Calculations on an adlayer of acac on Sc/Si-terminated ScSi(010) (axes c < a < b) (1.16 nm² cell, acac: acetylacetonate) with optB88-vdW//rev-vdW-DF2 (remark: not checked against measurements) yield a mean formation energy per adsorbate (0.9 per nm², against CH4(g), H2O(g) and H2(g)) of 1.87 eV, a mean formation energy per adsorbate (2.6 per nm², against CH4(g), H2O(g) and H2(g)) of 1.68 eV and a mean formation energy per adsorbate (3.4 per nm², against CH4(g), H2O(g) and H2(g)) of 1.81 eV. With rev-vdW-DF2, we obtain for an adlayer of atomic Ti on Si/Ti-terminated C54-TiSi2(131) (axes a < b < c) (surface cell area 1.11 nm²) (remark: not checked against measurements; the surface itself rearranges; lies above a mixture of thinner and denser layers in rev-vdW-DF2; the program warned about an electronic state) a mean formation energy per adsorbate (5.4 per nm², against Ti(s)) of 0.26 eV and a mean formation energy per adsorbate (7.2 per nm², against Ti(s)) of 0.22 eV. Calculations on an adlayer of Al(CH3) on Ir(111) (1.03 nm² cell) with RPBE//rev-vdW-DF2 (remark: not checked against measurements; a forced packing, past saturation) yield a mean formation energy per adsorbate (11.6 per nm², against Al(s), CH4(g) and H2(g)) of 0.06 eV. With RPBE//rev-vdW-DF2, we obtain for SiCl adsorbed on Co(0001) (surface cell area 0.85 nm²) (remark: not checked against measurements) a mean formation energy per adsorbate (1.2 per nm², against SiH4(g), HCl(g) and H2(g)) of -1.40 eV, a mean formation energy per adsorbate (4.7 per nm², against SiH4(g), HCl(g) and H2(g)) of -1.41 eV, a mean formation energy per adsorbate (5.9 per nm², against SiH4(g), HCl(g) and H2(g)) of -1.37 eV, a mean formation energy per adsorbate (7.1 per nm², against SiH4(g), HCl(g) and H2(g)) of -1.34 eV, a mean formation energy per adsorbate (9.4 per nm², against SiH4(g), HCl(g) and H2(g)) of -1.05 eV and a mean formation energy per adsorbate (10.6 per nm², against SiH4(g), HCl(g) and H2(g)) of -0.88 eV. Calculations on an amidinate adlayer of MeC(NMe)2 on CoSi(100) terminated by both Co and Si (1.17 nm² cell, Me-amd: N,N'-dimethylacetamidinate) with RPBE//rev-vdW-DF2 (remark: not checked against measurements) yield a mean formation energy per adsorbate (0.9 per nm², against CH4(g), NH3(g) and H2(g)) of 4.35 eV, a mean formation energy per adsorbate (1.7 per nm², against CH4(g), NH3(g) and H2(g)) of 4.48 eV, a mean formation energy per adsorbate (2.6 per nm², against CH4(g), NH3(g) and H2(g)) of 4.61 eV and a mean formation energy per adsorbate (3.4 per nm², against CH4(g), NH3(g) and H2(g)) of 5.28 eV. With RPBE//rev-vdW-DF2, we obtain for CH3C(ads) on Al3Sc(111), mixed Al–Sc termination (surface cell area 1.16 nm²) (remark: not checked against measurements; the surface itself rearranges) a mean formation energy per adsorbate (5.2 per nm², against CH4(g) and H2(g)) of 2.70 eV, a mean formation energy per adsorbate (6.0 per nm², against CH4(g) and H2(g)) of 2.71 eV, a mean formation energy per adsorbate (8.6 per nm², against CH4(g) and H2(g)) of 3.03 eV and a mean formation energy per adsorbate (9.5 per nm², against CH4(g) and H2(g)) of 3.13 eV. With r²SCAN+rVV10//rev-vdW-DF2, we obtain for an adlayer of atomic H on Pt(111) (1.29 nm² cell) a mean formation energy per adsorbate (0.8 per nm², against H2(g)) of -0.61 eV, a mean formation energy per adsorbate (2.3 per nm², against H2(g)) of -0.59 eV, a mean formation energy per adsorbate (4.7 per nm², against H2(g)) of -0.57 eV, a mean formation energy per adsorbate (7.0 per nm², against H2(g)) of -0.56 eV, a mean formation energy per adsorbate (9.3 per nm², against H2(g)) of -0.54 eV and a mean formation energy per adsorbate (11.7 per nm², against H2(g)) of -0.52 eV. Calculations on an adlayer of CN on Si-terminated TiSi(210) (axes b < c < a) (0.97 nm² cell) with r²SCAN+rVV10//rev-vdW-DF2 (remark: not checked against measurements; at best metastable in rev-vdW-DF2; a forced packing, past saturation) yield a mean formation energy per adsorbate (13.3 per nm², against CH4(g), NH3(g) and H2(g)) of 3.69 eV. With r²SCAN+rVV10//rev-vdW-DF2, we obtain for an adlayer of atomic Nb on Si-terminated NbSi2(10-12) (1.53 nm² cell) (remark: not checked against measurements) a mean formation energy per adsorbate (0.7 per nm², against Nb(s)) of 0.20 eV. With rev-vdW-DF2, we obtain for CH3C adlayer/ε-TaN(10-11) (N-terminated) (surface cell area 1.12 nm²) (remark: not checked against measurements; the surface itself rearranges; a forced packing, past saturation) a mean formation energy per adsorbate (11.6 per nm², against CH4(g) and H2(g)) of 2.55 eV. With r²SCAN+rVV10//rev-vdW-DF2, we obtain for Si adatom layer on Si/Ti-terminated Ti5Si3(0001) (surface cell area 1.44 nm²) (remark: not checked against measurements; lies above a mixture of thinner and denser layers in rev-vdW-DF2; run without spin, with rev-vdW-DF2's change with spin added; the program warned about an electronic state) a mean formation energy per adsorbate (8.3 per nm², against SiH4(g) and H2(g)) of -0.25 eV, a mean formation energy per adsorbate (10.4 per nm², against SiH4(g) and H2(g)) of -0.24 eV and a mean formation energy per adsorbate (12.5 per nm², against SiH4(g) and H2(g)) of -0.23 eV. With optB88-vdW//rev-vdW-DF2, we obtain for the CHC adlayer on the Ni/Si-terminated NiSi(010) surface (b < a < c) (surface cell area 1.16 nm²) (remark: not checked against measurements; the surface itself rearranges) a mean formation energy per adsorbate (10.4 per nm², against CH4(g) and H2(g)) of 3.52 eV. Calculations on an atomic H adlayer on Si-terminated hexagonal MoSi2(10-11) (surface cell area 1.07 nm²) with optB88-vdW//rev-vdW-DF2 (remark: not checked against measurements) yield a mean formation energy per adsorbate (16.9 per nm², against H2(g)) of -0.19 eV and a mean formation energy per adsorbate (20.6 per nm², against H2(g)) of -0.09 eV. Calculations on an adlayer of RuCp on Al-terminated RuAl(100) (1.61 nm² cell) with rev-vdW-DF2 (remark: not checked against measurements; the program warned about an electronic state) yield a mean formation energy per adsorbate (4.3 per nm², against Ru(s), CH4(g) and H2(g)) of 5.39 eV. With RPBE//rev-vdW-DF2, we obtain for an adlayer of CoCp on Co/Si-terminated CoSi2(110) (surface cell area 1.21 nm²) (remark: not checked against measurements) a mean formation energy per adsorbate (0.8 per nm², against Co(s), CH4(g) and H2(g)) of 5.79 eV, a mean formation energy per adsorbate (1.6 per nm², against Co(s), CH4(g) and H2(g)) of 5.44 eV, a mean formation energy per adsorbate (2.5 per nm², against Co(s), CH4(g) and H2(g)) of 5.87 eV and a mean formation energy per adsorbate (3.3 per nm², against Co(s), CH4(g) and H2(g)) of 6.28 eV. With r²SCAN+rVV10//rev-vdW-DF2, we obtain for an adlayer of RuCp on Ru/Si-terminated CsCl-type RuSi(110) (0.97 nm² cell) (remark: not checked against measurements; at best metastable in rev-vdW-DF2; a forced packing, past saturation) a mean formation energy per adsorbate (5.1 per nm², against Ru(s), CH4(g) and H2(g)) of 7.18 eV.